crystal  case  theory  remark  result
N_O with added H near the a-Al2O3/a-In3GaZn2O8 interface  at a depth of 2.4 Å in amorphous In3GaZn2O8 from interface 1  HSE06  one site in one model; a metastable level; the glass itself may hold the carrier; the passivant doesn't stay bonded at the defect; includes a wider rearrangement of the stack; its depth differs with its charge; this method missed its lab check  (+5/+4) charge transition level above the a-In3GaZn2O8 VBM 2.14 eV; (+4/+3) charge transition level above the a-In3GaZn2O8 VBM 1.37 eV
C on O's site near the interface of amorphous HfO2 on amorphous In3GaZn2O8  6.4 Å into the amorphous In3GaZn2O8 from interface 2  r²SCAN  one site in one model; one charge is only metastable; the glass itself may hold the carrier; includes a wider rearrangement of the stack; the same calculation in HSE06 missed its lab check  (+6/+4) charge transition level above the a-In3GaZn2O8 VBM 1.31 eV; (+5/+4) charge transition level above the a-In3GaZn2O8 VBM -0.35 eV